Calculated properties

According to ωB97M-V/SMD//B3LYP-D4 with 12 explicit outer waters, [Al(C5H7O2)(OH)(H2O)3]+ (solvent: water) (octahedral, singlet, ligand bound by 2 carbonyl O; ligand, in any protonation state: acetylacetonate) has a summed IAO partial charge of the outer waters of 0.27 e.
At the ωB97M-V/SMD//B3LYP-D4 with 12 explicit outer waters level, aqueous [In(C4H4O5)(H2O)3]⁺ (octahedral, singlet, ligand bound by 1 alcohol OH and 2 carboxyl O, protonated at coordinated alcohol O; ligand, in any protonation state: L-malate) shows a summed IAO partial charge of the outer waters of 0.48 e.
At the ωB97M-V/SMD//B3LYP-D4 with 12 explicit outer waters level, aqueous [Ge(C2H3O2)(OH)3(H2O)] (trigonal bipyramidal, singlet, ligand bound by 1 carboxyl O; ligand, in any protonation state: acetate) shows a summed IAO partial charge of the outer waters of 0.08 e.
At the ωB97M-V/SMD//B3LYP-D4 with 12 explicit outer waters level, the [SiF3(OH)3]²⁻ dianion in the aqueous phase (geometry: octahedral, multiplicity: 1) shows a summed IAO partial charge of the outer waters of -0.60 e.
At the ωB97M-V/SMD//B3LYP-D4 with 12 explicit outer waters level, the aqueous [Ru(C6H5O)(H2O)5]²⁺ ion (octahedral, doublet, ligand bound by 1 phenolic O; ligand, in any protonation state: phenolate) shows a summed IAO partial charge of the outer waters of 0.69 e.
According to ωB97M-V/SMD//B3LYP-D4 with 12 explicit outer waters, aqueous [Ga(C3H4N2)2(H2O)4]³⁺ (octahedral, singlet, ligand bound by 2 ring N, protonated at ring N ×2; ligand, in any protonation state: imidazole) has a summed IAO partial charge of the outer waters of 0.78 e.
According to ωB97M-V/SMD//B3LYP-D4 with 12 explicit outer waters, the water-solvated [Zr(CHO2)(OH)3(H2O)2] complex (octahedral, singlet, ligand bound by 1 carboxyl O; ligand, in any protonation state: formate) has a summed IAO partial charge of the outer waters of 0.05 e.
At the ωB97M-V/SMD//B3LYP-D4 with 12 explicit outer waters level, the water-solvated [Ni(NO3)(OH)(H2O)4] complex (octahedral, triplet, ligand bound by 1 O; ligand, in any protonation state: nitrate) shows a summed IAO partial charge of the outer waters of 0.01 e.